Simulation summary

crystal & symmetry & case & method & d(Zn–Te) of the most stretched bond at tensile strain ε = 27.5% [Å] & d(Zn–Te) of the most stretched bond at tensile strain ε = 30% [Å] & d(Zn–Te) of the most stretched bond at tensile strain ε = 32.5% [Å] \\
\hline
zinc telluride (ZnTe) & #216 & [110] tensile deformation with full transverse and shear relaxation & DFT-r2SCAN & 2.969 & 3.003 & 3.040 \\